DFT results

Task: estimate the r2SCAN result for Be2SnSiAs4 (I-4) (-1.6% biaxial strain in the (110) plane).
Answer: calculated Eg 0.84 eV

Task: estimate the LDA result for monoclinic Cu3AsTe2Se2 (#5) (+2% strain applied along the [001] axis).
Answer: N(E) within ~0.2 eV of EF 0.411 states/eV per atom

Q: What does HSE06 give for Y5ScN6 (C2/m)?
A: The calculated Eg^dir is 1.594 eV.

Task: estimate the HSE03 result for WVSe2Te2 (P3m1).
Answer: largest local spin magnetic moment μ_spin 1.315 μB